Computed values

Calculations on ordered In0.5Ga0.5N in P3m1, No. 156 (+2.4% equibiaxial strain in (0001), other strain components zero) with PBEsol yield an average nearest-neighbour interatomic distance of 2.035 angstrom, a d_min(Ga–first shell) of 1.944 angstrom and a largest Ga–ligand distance in the first coordination shell of 2.066 angstrom. Calculations on Nb1 S8 Ti2 V1 in Pmmm, No. 47 ([010]–[100] shear strain: +1.5%) with PBE yield an average nearest-neighbour interatomic distance of 2.368 angstrom, a d_min(S–first shell) of 2.326 angstrom and a largest S–ligand distance in the first coordination shell of 2.547 angstrom. With PBEsol, we obtain for HfMoC2 in P4/mmm (on the lattice of HfTiC2) an average nearest-neighbour interatomic distance of 2.231 angstrom and an avg. NN distance at the Mo site (6 neighbors) of 2.236 angstrom. Calculations on quartz (silicon dioxide) in P3121, No. 152 (-1.5% equibiaxial strain in (0001), other strain components zero) with PBE yield an average nearest-neighbour interatomic distance of 1.635 angstrom, a d_min(O–first shell) of 1.635 angstrom and a largest O–ligand distance in the first coordination shell of 1.639 angstrom. Calculations on Mo1 S2 Se2 W1 in P3m1, No. 156 (at the lattice parameters of WCrS2Se2) with rev-vdW-DF2 yield an average nearest-neighbour interatomic distance of 2.446 angstrom and an avg. NN distance at the Mo site (6 neighbors) of 2.463 angstrom. Calculations on ordered PbS0.5Se0.5 in R-3m, No. 166 (at the lattice parameters of Sn2SSe) with PBEsol yield an average nearest-neighbour interatomic distance of 2.903 angstrom and an avg. NN distance at the Pb site (6 neighbors) of 2.922 angstrom. With PBE, we obtain for an atomically thin sheet of Mo1 Re1 Se4 an average nearest-neighbour interatomic distance of 2.523 angstrom, an out-of-plane distance between the outermost atoms of 3.581 angstrom, a cell length a of 3.243 angstrom, a cell parameter along the b axis of 5.781 angstrom and an avg. NN distance at the Se site (3 neighbors) of 2.547 angstrom. With PBE, we obtain for Br8 F1 N1 Tl12 in P4/m, No. 83 ([001]–[100] shear strain: +1.5%) an average nearest-neighbour interatomic distance of 2.939 angstrom, a d_min(Br–first shell) of 3.253 angstrom and a largest Br–ligand distance in the first coordination shell of 3.513 angstrom. Calculations on Li1 Sc1 Te4 in P21/c, No. 14 ([010]–[001] shear strain: +2.25%) with PBEsol yield an average nearest-neighbour interatomic distance of 2.817 angstrom, a d_min(Li–first shell) of 2.860 angstrom and a largest Li–ligand distance in the first coordination shell of 2.954 angstrom. With PBEsol, we obtain for Mg4CuO5 in I4/mmm (+2% biaxial strain in the (001) plane, other dimensions held) an average nearest-neighbour interatomic distance of 2.092 angstrom, a d_min(O–first shell) of 2.061 angstrom and a largest O–ligand distance in the first coordination shell of 2.145 angstrom. With r2SCAN, we obtain for CdZnNI in R3m (on the lattice of MgZnNI) an average nearest-neighbour interatomic distance of 2.415 angstrom and an avg. NN distance at the Cd site (3 neighbors) of 2.411 angstrom. With PBE, we obtain for Fe2 Mo1 O8 W1 in P2, No. 3 (+1.6% equibiaxial strain in (010), other strain components zero) an average nearest-neighbour interatomic distance of 1.908 angstrom, a d_min(O–first shell) of 1.817 angstrom and a largest O–ligand distance in the first coordination shell of 2.174 angstrom.